Calculated properties

Calculations on AlInS₂ (Pmn2₁) with DFT (PBEsol) yield a hole mass (harmonic mean over directions) of 0.484 m_e, a shear modulus (Hill average) of 22.30 GPa, a Young's modulus (Hill average) of 54.09 GPa, a highest zone-centre vibration of the computed cell of 450.1 cm⁻¹, a Poisson's ratio (Hill average) of 0.213 and a longitudinal speed of sound in a polycrystal of 3.931 km/s.

With rev-vdW-DF2, we obtain for InSiS3 (P-31m) a hole mass (harmonic mean over directions) of 1.399 m_e, a shear modulus (Hill average) of 19.34 GPa, a Young's modulus (Hill average) of 48.92 GPa, an elastic constant C11 of 116.8 GPa, an elastic constant C12 of 35.69 GPa and an elastic constant C13 of 9.21 GPa.

Calculations on BiSbS₂I₂ (Pmn2₁) with rev-vdW-DF2 yield a hole mass (harmonic mean over directions) of 0.596 m_e.

With mBJ, we obtain for Cd₂STe (I4̄2d) a hole mass (harmonic mean over directions) of 0.459 m_e.

With DFT (r2SCAN), we obtain for Sc₂Ag₂CrW₃O₁₆ (P4̄m2) a hole mass (harmonic mean over directions) of 2.023 m_e.

Calculations on BaPdO₃ (C2/m) with MS0 (remark: doubtful) yield a hole mass (harmonic mean over directions) of 2.449 m_e.

With TM, we obtain for B₅As₃Sb₂ (C2) a hole mass (harmonic mean over directions) of 0.230 m_e.

With PBEsol+D3, we obtain for Ag₄Ga₄Se₇S (P1) a hole mass (harmonic mean over directions) of 0.175 m_e.

Calculations on YScTa₂O₈ (P2) with DFT (PBEsol) (remark: doubtful) yield a hole mass (harmonic mean over directions) of 2.756 m_e.

Calculations on Mg2TaN3 (C2/m) with r²SCAN+rVV10 yield a hole mass (harmonic mean over directions) of 0.512 m_e.

With DFT (r2SCAN), we obtain for CsKPtTe2 (Imm2) (remark: doubtful) a hole mass (harmonic mean over directions) of 0.977 m_e.

With r²SCAN-L, we obtain for ZrSn4S2Se8 (Cm) a hole mass (harmonic mean over directions) of 0.398 m_e.